First-principles data

orthorhombic Al₆CeCo₃ (No. 51) | r2SCAN | volumetric mass density 5.26 g/cm³ | E_compound − E_competing phases 75 meV/atom | cohesive energy (E_coh) 4.40 eV atom⁻¹ | DOS at EF 0.64 per eV per atom
Hf2WB6 (R-3m) | PBE | enthalpy of formation -0.70 eV atom⁻¹
tetragonal La₅NPbTl₂ (No. 140) | PBE | volumetric mass density 7.75 g/cm³ | cohesive energy (E_coh) 4.41 eV atom⁻¹ | DOS at EF 0.52 per eV per atom
manganotapiolite (MnO₆Ta₂) | PBE | volumetric mass density 7.89 g/cm³ | E_compound − E_competing phases -16 meV/atom | cohesive energy (E_coh) 6.86 eV atom⁻¹ [measured: MnO6Ta2 (tantalite, Pbcn): density = 8.1 g/cm³]
orthorhombic B₂CHfNb₂ (No. 65) | r2SCAN | volumetric mass density 9.21 g/cm³ | E_compound − E_competing phases 80 meV/atom | cohesive energy (E_coh) 7.39 eV atom⁻¹ | DOS at EF 0.24 per eV per atom
monoclinic KPb₂S₃Tl (No. 6) | r2SCAN+rVV10 | enthalpy of formation -0.73 eV atom⁻¹
cubic HfIrSn (No. 216) | PBEsol | volume 20.8 Å³ per atom
rhombohedral H₇Zr₆ (No. 160) | LDA | volumetric mass density 5.96 g/cm³ | DOS at EF 0.96 per eV per atom